Calculated properties

Task: estimate the r2SCAN+rVV10 result for Sn$_{5}$Po$_{6}$ in C2/m.
Answer: ρλ along the worst axis 26.3 ×10⁻¹⁶ Ω m²